VC (space group Fm-3m), O trapped at a vacancy of V; PBEsol on rescaled r2SCAN geometries (remark: not checked against measurements; run without spin, though r2SCAN would give the crystal moments; the lone vacancy reconstructs, with host C displaced off the lattice sites); log10 of the vacancy concentration per host atom required to trap 50% of the O at 100 °C: -47.0; log10 of the vacancy concentration per host atom required to trap 50% of the O at 400 °C: -25.7; log10 of the vacancy concentration per host atom required to trap 50% of the O at 800 °C: -15.9
W2C (space group P-31m), O trapped at a vacancy of W; RPBE on rescaled r2SCAN geometries (remark: not checked against measurements); log10 of the vacancy concentration per host atom required to trap 50% of the O at 100 °C: -19.7; log10 of the vacancy concentration per host atom required to trap 50% of the O at 400 °C: -11.0; log10 of the vacancy concentration per host atom required to trap 50% of the O at 800 °C: -7.0
ZrB2 (space group P6/mmm), O trapped at a vacancy of Zr; r²SCAN (remark: not checked against measurements); log10 of the vacancy concentration per host atom required to trap 50% of the O at 100 °C: -24.0; log10 of the vacancy concentration per host atom required to trap 50% of the O at 400 °C: -13.7; log10 of the vacancy concentration per host atom required to trap 50% of the O at 800 °C: -8.9